{"formula": "CoGe2LaPd", "sg": "I-4m2", "xc": "r2SCAN", "logarithmic volume derivative of the magnetic moment": 0.74, "bulk modulus B [GPa]": 108}
{"formula": "Al4Co3Zn", "sg": "P4/mmm", "xc": "r2SCAN", "logarithmic volume derivative of the magnetic moment": 1.93, "bulk modulus B [GPa]": 147}
{"formula": "Ni4CuZn", "sg": "Cmmm", "xc": "r2SCAN", "logarithmic volume derivative of the magnetic moment": 2.18, "bulk modulus B [GPa]": 185}
{"formula": "As6Fe7O24", "sg": "P-1", "xc": "r²SCAN+U", "logarithmic volume derivative of the magnetic moment": 0.07, "bulk modulus B [GPa]": 99.0}
{"formula": "SrMnAs2", "sg": "P4/nmm", "xc": "r2SCAN", "logarithmic volume derivative of the magnetic moment": 0.43, "bulk modulus B [GPa]": 51.5}
{"formula": "RuTi5", "sg": "P4/mmm", "xc": "r2SCAN", "logarithmic volume derivative of the magnetic moment": 2.09, "bulk modulus B [GPa]": 130}
{"formula": "ScTi6Sn4", "sg": "R-3m", "xc": "r2SCAN", "logarithmic volume derivative of the magnetic moment": 1.58, "bulk modulus B [GPa]": 101}
{"formula": "Al9Ni3Sc2", "sg": "C2/c", "xc": "r2SCAN", "logarithmic volume derivative of the magnetic moment": 3.55, "bulk modulus B [GPa]": 119}
{"formula": "CuN2Sr2", "sg": "I4/mmm", "xc": "r2SCAN", "logarithmic volume derivative of the magnetic moment": 0.15, "bulk modulus B [GPa]": 75.0}
{"formula": "Cr3PdS6", "sg": "R-3", "xc": "r2SCAN", "logarithmic volume derivative of the magnetic moment": 0.54, "bulk modulus B [GPa]": 72.2}
{"formula": "Cu2SY4", "sg": "C2/m", "xc": "r2SCAN", "logarithmic volume derivative of the magnetic moment": 0.71, "bulk modulus B [GPa]": 68.7}
{"formula": "MoPd6Zn", "sg": "P4/mmm", "xc": "r2SCAN", "logarithmic volume derivative of the magnetic moment": 3.12, "bulk modulus B [GPa]": 192}